DFT results

formula & case & method & remark & result \\
\hline
Si DB (back bonds: 2 Si, 1 O) + S near the HfO2/Si(001) interface & 0.5 Å into the Si from interface 1, the upper (001) face of Si against HfO2 & HSE06 hybrid DFT & one site in one model; a metastable level; a lower structure may be missing; the passivant also bonds to other atoms; this method missed its lab check & transition level above valence band of Si (0/-1) 0.16 eV \\
Cu_Si near the SiO2/Si(001) interface & 3.6 Å into the Si from interface 1 & TASK & one site in one model; one charge is only metastable & transition level above valence band of Si (+1/0) -0.27 eV; transition level above valence band of Si (-1/-2) 1.08 eV \\
Ge on Si's site near the interface of HfO2/SiO2 on Si(001) & 0.7 Å into the amorphous SiO2 from interface 2, the first interface of SiO2 with HfO2, at a site bonded to 4 O & r2SCAN meta-GGA & one site in one model; a metastable level in HSE06; includes a wider rearrangement of the stack; not converged with the cell's size; the same calculation in HSE06 missed its lab check & transition level above valence band of Si (0/-1) 0.31 eV \\